Calculated properties

* RhAu₂Zn₅ in I4/mmm: DFT-r2SCAN average Rh Bader charge -0.70 e, average Au Bader charge -0.54 e, average Zn Bader charge 0.35 e
* TlBa₂OsO₆ in C2/m: DFT-HSE06 calculated minimum direct energy gap 1.12 eV
* BaWO3(SeO3) in P21/c: DFT-r2SCAN C44 46.0 GPa, C55 22.0 GPa, C66 28.5 GPa, C15 3.4 GPa, C25 -2.5 GPa, C35 0.4 GPa
* AgMg₂InS₄ in Cm: DFT-HSE06 calculated energy band gap 1.70 eV
* CO2 in Pa-3: r2SCAN+rVV10 average C Bader charge 2.39 e, average O Bader charge -1.20 e
* MoPt2Ge3 in Pmc21: DFT-r2SCAN N(EF) 0.21 per eV per atom
* NaAgReCl₆ in P-31c: r2SCAN+rVV10 unsigned on-site spin magnetic moment (Re, w/ SOC) 1.76 μB
* NaUBrCl₄ in C2/m: r2SCAN+U ΔHf -1.98 eV/atom
* Nb₂IrGa₃ in P6₃/mmc: DFT-r2SCAN N_4d(EF) of Nb in states/(eV·Nb atom) 0.72, N_5d(EF) of Ir in states/(eV·Ir atom) 0.55, N_4s(EF) of Ga in states/(eV·Ga atom) 0.008, N_4p(EF) of Ga in states/(eV·Ga atom) 0.10
* Rb₄CeAc₃O₈ in R-3m: r2SCAN+U net magnetic moment μ 0.06 μB/atom
* C₁₆H₁₂F₃NO₄S in P-1: r2SCAN+rVV10 nitrogen electric field gradient (Vzz) -10.2 ×10²¹ V/m², (Vxx − Vyy)/Vzz at the N site 0.11, magnitude of CQ(N) 5.06 MHz, highest zero-field quadrupole resonance frequency of the N nuclei 3.94 MHz, sulfur electric field gradient (Vzz) 7.91 ×10²¹ V/m², (Vxx − Vyy)/Vzz at the S site 0.21
* ordered Hf₀.₅Ti₁.₅Cu in P4mm: DFT-r2SCAN ε1 at 633 nm 0.31, absorptive part ε2 of the complex permittivity for 633 nm light 29
* Mg₃MnPd₁₂ in P4/mmm: DFT-r2SCAN magnetisation μ0M 0.25 T, degree of spin polarisation at the Fermi energy -15 %
* ordered Cs₀.₅Rb₀.₅K₂Bi in P-6m2: r2SCAN+rVV10 ΔHf -0.47 eV/atom
* YAlS3 in Pnma: DFT-r2SCAN Y 4d electron count per atom (filled states) 1.7, Al 3p electron count per atom (filled states) 1.7, S 3p electron count per atom (filled states) 4.8, sulfur 3p band centre (filled states only, valence band top at zero) -2.35 eV
* ordered Hg₀.₅Zn₀.₅Te in Pmn2₁: r2SCAN+rVV10 average Hg Bader charge 0.17 e, average Zn Bader charge 0.61 e, average Te Bader charge -0.39 e
* Na₂CuP in Cmcm: r2SCAN + SOC energy separation of the spin-split valence bands 0.00 meV, valence-band spin-splitting coefficient α 0.00 eV Å, SOC-induced conduction-band spin splitting 0.00 meV, coefficient α of the linear-in-k spin splitting in the conduction band 0.00 eV Å
* LiBa2NpO6 in C2/m: DFT-r2SCAN calculated energy band gap 1.20 eV
* YbRhAl in Pnma: DFT-r2SCAN N_5d(EF) of Yb in states/(eV·Yb atom) 0.37, N_4f(EF) of Yb in states/(eV·Yb atom) 1.19, N_4d(EF) of Rh in states/(eV·Rh atom) 0.42, N_3p(EF) of Al in states/(eV·Al atom) 0.44
* Y3Bi2Sb in P-3m1: r2SCAN+rVV10 C11 110 GPa, C12 31.4 GPa, C13 45.0 GPa, C33 97.2 GPa, C44 53.0 GPa, C14 19.1 GPa
* Y₆InGe₂Se₃ in C2/m: r2SCAN+rVV10 imaginary part of the dielectric constant due to interband transitions at 0.5 eV 34, imaginary part of the dielectric constant due to interband transitions at 0.75 eV 23, imaginary part of the dielectric constant due to interband transitions at 1 eV 19, imaginary part of the dielectric constant due to interband transitions at 1.25 eV 17, imaginary part of the dielectric constant due to interband transitions at 1.5 eV 12, imaginary part of the dielectric constant due to interband transitions at 2 eV 10
* Tm₃Cu₄Sn₄ in C2/m: DFT-r2SCAN Sn 5p electron count per atom (filled states) 3.2, occupied Sn 5p band center relative to the Fermi level -2.93 eV
* Rh₃In₂Sb in Cmcm: DFT-r2SCAN imaginary part of the dielectric constant due to interband transitions at 3 eV 8.2, imaginary part of the dielectric constant due to interband transitions at 5 eV 8.3
* Ca₂NiRh₃Ga₄ in P-4m2: DFT-r2SCAN CIE 1976 lightness 82, color coordinate a* 2, CIE 1976 b* coordinate 6, chroma C* 6